{"compound": "Pd3Te8", "space_group": "R-3, no. 148", "system": "neutral Pd-on-Te antisite (4-fold site), 33-site supercell", "method": "r2SCAN", "mean outward shift of the defect site's first shell of neighbours [Å]": -0.100, "largest shift of a host atom [Å]": 0.649}
{"compound": "ZrRuIrAl", "space_group": "F-43m, no. 216", "system": "neutral Al vacancy defect, 32-site supercell", "method": "r2SCAN", "mean outward shift of the defect site's first shell of neighbours [Å]": 0.050, "largest shift of a host atom [Å]": 0.058}
{"compound": "WVS3Te", "space_group": "P3m1, no. 156", "system": "neutral S-on-Te antisite (next to 3 W), 36-site supercell", "method": "rVV10", "mean outward shift of the defect site's first shell of neighbours [Å]": -0.064, "largest shift of a host atom [Å]": 0.064}
{"compound": "NbMoNi2Al4", "space_group": "P-4m2, no. 115", "system": "neutral Mo vacancy defect, 32-site supercell", "method": "r2SCAN", "mean outward shift of the defect site's first shell of neighbours [Å]": -0.060, "largest shift of a host atom [Å]": 0.188}
{"compound": "SrPtSb", "space_group": "P-6m2", "system": "neutral Sb vacancy, 24-atom cell", "method": "r2SCAN", "mean outward shift of the defect site's first shell of neighbours [Å]": 0.156, "largest shift of a host atom [Å]": 0.156}
{"compound": "Sc5N4", "space_group": "R-3m, no. 166", "system": "neutral N vacancy defect (site 1 of 2), 36-site supercell", "method": "r2SCAN", "mean outward shift of the defect site's first shell of neighbours [Å]": 0.066, "largest shift of a host atom [Å]": 0.084}
{"compound": "HfZrMnFe", "space_group": "F-43m, no. 216", "system": "neutral Zr vacancy defect, 32-site supercell", "method": "PBEsol", "mean outward shift of the defect site's first shell of neighbours [Å]": 0.034, "largest shift of a host atom [Å]": 0.104}
{"compound": "Sn4Ge11Si", "space_group": "P3m1, no. 156", "system": "neutral Ge vacancy defect (site 9 of 11), 48-site supercell", "method": "r2SCAN", "remark": "doubtful: a label or description may not fit the structure that was computed", "mean outward shift of the defect site's first shell of neighbours [Å]": -0.582}
{"compound": "MgCdTe2", "space_group": "C2/m", "system": "neutral Mg-on-Cd antisite, 48-atom cell", "method": "r2SCAN", "mean outward shift of the defect site's first shell of neighbours [Å]": -0.038, "largest shift of a host atom [Å]": 0.057}
{"compound": "MgLa2Y", "space_group": "C2/m, no. 12", "system": "neutral La vacancy defect (13-fold site), 32-site supercell", "method": "r2SCAN", "mean outward shift of the defect site's first shell of neighbours [Å]": -0.052, "largest shift of a host atom [Å]": 0.348}
{"compound": "Sr4PtAg", "space_group": "P4/mmm, no. 123", "system": "neutral Sr vacancy defect, 24-site supercell", "method": "r2SCAN", "mean outward shift of the defect site's first shell of neighbours [Å]": -0.157, "largest shift of a host atom [Å]": 0.699}
{"compound": "SrY3In4", "space_group": "P4/mmm, no. 123", "system": "neutral In vacancy defect, 32-site supercell", "method": "r2SCAN", "mean outward shift of the defect site's first shell of neighbours [Å]": -0.059, "largest shift of a host atom [Å]": 0.113}
{"compound": "VNi14Ge", "space_group": "P4/mmm", "system": "neutral Ni vacancy (site 3 of 5), 32-atom cell", "method": "r2SCAN", "remark": "doubtful", "mean outward shift of the defect site's first shell of neighbours [Å]": -0.021, "largest shift of a host atom [Å]": 0.033}
{"compound": "Ti6Ni7", "space_group": "R-3m, no. 166", "system": "neutral Ni vacancy defect (6-fold site), 52-site supercell", "method": "r2SCAN", "mean outward shift of the defect site's first shell of neighbours [Å]": -0.092, "largest shift of a host atom [Å]": 0.101}
{"compound": "V8GaC4", "space_group": "P-1", "system": "neutral V vacancy (site 4 of 4), 26-atom cell", "method": "r2SCAN", "mean outward shift of the defect site's first shell of neighbours [Å]": -0.068, "largest shift of a host atom [Å]": 0.121}
{"compound": "Nb14RuPt", "space_group": "Cmmm", "system": "neutral Pt-on-Nb antisite (site 2 of 6), 32-atom cell", "method": "r2SCAN", "mean outward shift of the defect site's first shell of neighbours [Å]": 0.003, "largest shift of a host atom [Å]": 0.027}
{"compound": "TaMo3Se7Te", "space_group": "P3m1, no. 156", "system": "neutral Mo vacancy defect (site 1 of 3), 36-site supercell", "method": "r2SCAN+rVV10", "mean outward shift of the defect site's first shell of neighbours [Å]": -0.033, "largest shift of a host atom [Å]": 0.177}
{"compound": "TaVW4", "space_group": "P4/mmm, no. 123", "system": "neutral W vacancy defect (next to 4 Ta, 1 V and 9 W), 24-site supercell", "method": "r2SCAN", "mean outward shift of the defect site's first shell of neighbours [Å]": -0.026, "largest shift of a host atom [Å]": 0.051}
{"compound": "MgSc2Au", "space_group": "P4/mmm, no. 123", "system": "neutral Mg-on-Au antisite, 32-site supercell", "method": "r2SCAN", "mean outward shift of the defect site's first shell of neighbours [Å]": 0.023, "largest shift of a host atom [Å]": 0.127}
{"compound": "In7P2As4Sb", "space_group": "P1, no. 1", "system": "neutral As vacancy defect (site 3 of 4), 42-site supercell", "method": "r2SCAN", "mean outward shift of the defect site's first shell of neighbours [Å]": -0.361, "largest shift of a host atom [Å]": 0.457}
{"compound": "Sn5Ge4Si7", "space_group": "Pm, no. 6", "system": "neutral Sn vacancy defect (next to 1 Ge, 2 Si and 1 Sn), 32-site supercell", "method": "r2SCAN", "mean outward shift of the defect site's first shell of neighbours [Å]": -0.642, "largest shift of a host atom [Å]": 2.457}
{"compound": "ZnN2O6", "space_group": "Pa-3, no. 205", "system": "neutral O vacancy defect, 36-site supercell", "method": "r2SCAN", "mean outward shift of the defect site's first shell of neighbours [Å]": -0.128, "largest shift of a host atom [Å]": 0.241}
{"compound": "La8As4PSe3", "space_group": "R-3m, no. 166", "system": "neutral As vacancy defect (site 1 of 2), 32-site supercell", "method": "r2SCAN", "mean outward shift of the defect site's first shell of neighbours [Å]": 0.064, "largest shift of a host atom [Å]": 0.064}
{"compound": "CrNbCN", "space_group": "P4/mmm, no. 123", "system": "neutral C vacancy defect, 32-site supercell", "method": "PBEsol", "mean outward shift of the defect site's first shell of neighbours [Å]": 0.066, "largest shift of a host atom [Å]": 0.111}